## 4H-SiC, hydrogen–hydrogen complex (H_i–H_i), 4H polytype, charge 0, C3v symmetry, local vibrational mode: the 2nd highest of 3, mainly a rattling of the whole H2 molecule, 2-fold degenerate
RPBE at r2SCAN's lattice results
harmonic frequency: 1297 cm⁻¹

## RuO(OH)* → RuO2* + H* on Ru(10-11)
RPBE//rev-vdW-DF2 results
intrinsic activation energy of the surface step, from the adsorbed reactant: 1.01 eV

## reaction CHCHCO* + O* → CCHCO* + OH* on the Ni(111) surface
r2SCAN+rVV10//rev-vdW-DF2 results
remark: not checked against measurements
reaction energy at infinite separation of the adsorbed species: 0.16 eV

## (0001) plane of low quartz (α-SiO2) with a silanol number of 9.7 OH/nm² (all geminal), ordered monolayer of the silanetriol C2H8O3Si (O-H* + R-Si(OH)3 → O-Si(OH)2R* + H2O, R = ethyl), coverage 4.87 molecules nm⁻², 1 per surface cell
BEEF-vdW on rev-vdW-DF2 geometries results
remark: not checked against measurements; the silanes aren't cross-linked
ΔE_rxn per molecule (vs uncoated surface + gas, negative if favourable): -0.25 eV

## t-ZrO2 (space group P42/nmc) co-doped with 3.12% Al and 3.12% Y on cation sites plus 1.56% compensating V_O per O site, fully relaxed Zr30AlYO63 supercell, one special quasi-random structure
HSE06 results
remark: not checked against measurements
ε∞ (mean): 4.64

## Si(110), with one H on each top Si atom, etch step (*Si)(*SiH)2SiF + HF(g) + H2O(g) → (*SiH)2SiF2 + *SiH + H2O(g) (HF breaking the Si-Si back bond, with H2O as the proton's relay), 1.25 nm² cell
r2SCAN+rVV10 results
remark: not checked against measurements
pre-reaction coadsorption energy of the two molecules (negative values indicate binding): -0.84 eV
ΔE_rxn with reactants and products at infinite separation: -1.01 eV
E(adsorbed products) − E(separated reactants): -1.24 eV
desorption energy of the gas-phase product: 0.23 eV

## near-interface regular oxygen atom, a-HfO2 on a-In3GaZn2O8, 2.5 Å into the amorphous In3GaZn2O8 from interface 1, total charge +1, reaction: O-H → H on another O, sought towards the channel's middle
r2SCAN + transition-state theory with a kT/h prefactor results
remark: one path at one site in one model; not checked against measurements
common logarithm of the forward rate coefficient in s⁻¹, with zero-point correction, at 125 °C: 10.9
common logarithm of the forward rate coefficient in s⁻¹, with zero-point correction, at 400 °C: 12.0
log10 of the ZPE-corrected reverse rate constant in s⁻¹ at 125 °C: 3.5
log10 of the ZPE-corrected reverse rate constant in s⁻¹ at 400 °C: 7.5

## bare tungsten(110), reaction Hf(NMe2)4 → C8H23HfN4* + H* (by C-H scission; Hf(NMe2)4 = tetrakis(dimethylamido)hafnium) at a full inhibitor layer of 3-hexyne (bound by hexyne → C6H9* + ½ H2; 3.4 per nm²), A = 1.48 nm² per cell
rev-vdW-DF2//r2SCAN+rVV10 results
remark: not checked against measurements; an unconfirmed saddle
TS energy relative to separated reactants: 1.19 eV
barrier height measured from the adsorbed state: 1.81 eV
change in transition-state energy on inhibition, inhibited minus uninhibited, most favourable site on each surface: 4.23 eV

## freestanding corundum-type Al2O3 (α phase, R-3c) nanosheet with (01-12) faces and a thickness of 8 cation layers, planes indexed using lattice constants 4.8, 4.8, 13.0 Å, after adsorption of 1 HF on each face of the 24 Å² cell
r2SCAN+rVV10 results
remark: the same calculation in HSE06 missed its lab check; sensitive to the arrangement of H; the k-mesh can miss a band edge
ionization energy (IE) from the bulk VBM to the mean vacuum level of the two faces: 8.70 eV

## amorphous Ta2O5 with 4.7 OH per nm², reaction O-H* + Ru(EtCp)2 → O-Ru(EtCp)* + EtCpH (Ru(EtCp)2 = bis(ethylcyclopentadienyl)ruthenium) at a full inhibitor layer of bis(dimethylamino)dimethylsilane (bound by SiMe2(NMe2)2 + H* → SiC4H12N* + C2H7N; 3.1 per nm²), less one molecule per cell,, 1.27 nm² cell
optB88-vdW//r2SCAN+rVV10 results
remark: not checked against measurements; one patch of a glass that a learned potential made; the slab has a lower form
reaction energy before product desorption, relative to the separated reactants: 0.36 eV
reaction energy between isolated reactants and isolated products: 1.84 eV

## surface reaction MoCl5_ads → MoCl4_ads + Cl_ads on Mo(110) with 5.3 × 10¹⁴ cm⁻² of preadsorbed NH, in-plane cell area 1.12 nm²
r2SCAN+rVV10//rev-vdW-DF2 results
remark: the same calculation in rev-vdW-DF2 missed its lab check on clean surfaces' barriers; the layer rearranges into a higher form than its reference, and a lower one may exist; further bonds break past the saddle
TS energy vs. gas-phase reactant: -6.32 eV

## InGaZnO4 (amorphous, quench rate = 3 K/ps), Ga atom (bonded to 5 O; 3.58 Å from the defect) at an O vacancy (charge 0; the missing O was bonded to 3 In; nearest metals In at 1.7 Å, In at 2.1 Å, In at 2.4 Å, Ga at 2.9 Å and Ga at 3.5 Å)
HSE06 on r2SCAN geometries results
remark: such values missed their lab check; a learned potential made the glass; the sign means little, as η is near 1
⁷¹Ga quadrupole coupling constant (C_Q): 7.6 MHz

## adsorbed CHCHCHC on Rh(111) with preadsorbed N at 4.0 atoms/nm², in-plane cell area 1.01 nm²
rev-vdW-DF2 results
remark: the layer rearranges into a higher form than its reference, and a lower one may exist
adsorbate net charge from Bader charge analysis: -0.45 e
change in work function due to adsorption: -0.64 eV
highest-frequency harmonic mode of the adsorbate: 3073 cm⁻¹

## an N dangling bond (backed by two Si) near the interface of SiO2 on Si3N4, 6.0 Å into the amorphous Si3N4 from interface 2
TASK results
remark: one site in one model; one charge is only metastable; the glass itself may hold the carrier; the same calculation in HSE06 missed its lab check
defect level (+1/0) above EV of a-Si3N4: -0.73 eV

## cleavage of hydrogen from surface-bound HCN, with CN and H both staying adsorbed, on NbSi2(10-12) terminated by silicon
rev-vdW-DF2 results
remark: the surface itself rearranges; the barrier may be far too high, as the path may not begin at the reactant's lowest pose
r(C···H) of the scissile bond in the transition structure: 1.53 Å
magnitude of the imaginary frequency at the transition state in the rigid-slab approximation: 513 cm⁻¹
net atomic Bader charges summed over the adsorbate in the transition state: -1.51 e
change in forward activation energy on including zero-point energy: -0.18 eV

## GeSi3 (P-4m2), nickel incorporated on the silicon sublattice, at the 1c lattice site of an ordered alloy, surrounded by 4 silicon atoms averaging 2.36 Å from the site
r2SCAN with HSE06 band edges results
remark: this method missed its lab check on levels
ZPL for capture of a valence-band hole (initial charge state -1): 0.52 eV

## HF2⁻-induced Si-Si cleavage of Si(OSiH3)3-SiH3 in water (a cluster model of the Si side of the Si/native oxide interface), explicit solvation by 3 further H2O, 1 mol dm⁻³ etchant, by an associative mechanism
r2SCAN-D4/SMD//B3LYP-D4 results
remark: this method missed its lab check; B3LYP-D4 and ωB97M-V disagree, so the saddle may be misplaced
activation free energy at 25 °C (largest rise from the reactants or any earlier minimum): 76.6 kJ/mol
log10 of the pseudo-first-order Eyring rate constant per bond in s⁻¹ at 25 °C and 1 mol/L etchant: -0.6

## unsupported (011) nanosheet comprising 12 cationic layers of orthorhombic Pca21-HfO2, polar c axis, 1 O²⁻ moved from the negative face to the positive face per 1×2 surface supercell of 74 Å²
one-shot HSE06 on r2SCAN+rVV10 orbitals and geometries results
remark: not checked against measurements; the k-mesh can miss a band edge
surface ionization energy at the positive end of the polarization: 6.53 eV
IP on the negative side of the polarization: 6.55 eV
electron affinity E_vac − EC on the side with positive bound polarization charge: 1.84 eV
electron affinity (EA) on the face with negative polarisation charge: 1.85 eV
theoretical band gap Eg (counting any surface states): 4.69 eV

## amorphous phase of In-Ga-Zn-O with 3:1:2 cation stoichiometry, O atom (neighbours In at 2.09 Å (which has 5 O), In at 2.15 Å (7 O), Zn at 2.17 Å (5 O), In at 2.18 Å (5 O)), quenched sample no. 7, free of defects
HSE06 ΔSCF on r2SCAN geometries results
remark: not checked against measurements; a learned potential made the glass
O 1s BE shift vs. mean O BE of the defect-free film: 0.01 eV

## N interstitial inside the layer of free-standing monolayer 2H-MoTe2
dielectric-dependent range-separated hybrid r2SCAN results
remark: the defect holds the carrier little better than the perfect sheet does; the same atoms are lower as another defect; a charge is only barely stable; such values missed their lab check
charge-state transition level (0/-) referenced to the VBM: 1.80 eV
charge-state transition level (0/-) under the CBM: 0.10 eV
(0/-1) transition level referenced to vacuum: -3.60 eV

## gaseous NiCl, name: nickel monochloride
PBE0-D3(BJ)//ωB97X-D3(BJ) results
remark: not checked against measurements; a ground state's spin is unsure
adiabatic electron affinity (AEA): 1.44 eV

## α-Ga2O3 (R-3c), Zn on Ga's site, charge -1
r2SCAN results
Zn off-centering distance d_off: 0.13 Å

## IrAl intermetallic (Pm-3m), freestanding 0.96-nm-diameter nanowire oriented along the [111] direction, 28 atoms per unit cell, composition Al14Ir14
r2SCAN results
remark: not checked against measurements; magnetic here, unlike the bulk, perhaps spuriously
formation energy per atom relative to the parent bulk crystal at 0 K: 0.911 eV atom⁻¹
(E − E_bulk)/A at 0 K (A the nominal surface area): 2.61 J/m²

## bare Mo(110) versus amorphous SiO2 with 4.1 OH per nm², initial uptake of bis(diethylamino)silane after the inhibitor aniline (100 Pa; a full layer wherever it stays), precursor at 10 Pa
transition-state theory on rev-vdW-DF2//r2SCAN+rVV10 (no better than guessing on published processes) results
remark: this method missed its lab check on sticking probabilities; first steps on ideal surfaces, not a film's selectivity; one patch of a glass that a learned potential made; the reference surface relaxed to a lower form; the slab has a lower form; this approach missed its lab check on selectivity; uptake on Mo(110) may be too high
log10 of the uptake rate ratio of Mo(110) to SiO2 at 150 °C: -18.8
log10 of the uptake rate ratio of Mo(110) to SiO2 at 250 °C: -15.2
log10 of the uptake rate ratio of Mo(110) to SiO2 at 350 °C: -12.6